EAM (force field) predicts that the (110) surface of L10 NiPt in P4/mmm (5.7 Å film) has a surface formation energy of 2.5 J/m². DFT (LDA) predicts that the L10 HgPd (110) surface (film thickness 12.7 Å) has a surface formation energy of 1.2 J/m². DFT-PBEsol gives the NiCoFe2B2 (110) surface in Fmm2 (film thickness 7.1 Å) a surface formation energy of 2.8 J/m². DFT-PBE predicts that the PtRuO4 (100) surface in Cmmm (film thickness 12.9 Å) has a surface formation energy of 1.1 J/m². DFT-PBEsol predicts that the pyrite-type palladium diantimonide (001) surface (film thickness 9.8 Å) (remark: doubtful: it includes the strain energy of another functional's geometry) has a surface formation energy of 0.7 J/m². DFT-PBE gives the CoMnBe2 (110) surface in Fm-3m (film thickness 7.4 Å) (remark: doubtful: it includes the strain energy of another functional's geometry) a surface formation energy of 2.7 J/m². DFT-PBE gives the (11-20) surface of Ga2PAs in P3m1 (3.9 Å film) (remark: doubtful: it includes the strain energy of another functional's geometry) a surface formation energy of 0.5 J/m². SevenNet-l3i5 (machine-learned potential) gives the Co2CaP2 (100) surface in I4/mmm (film thickness 7.6 Å) a surface formation energy of 1.1 J/m².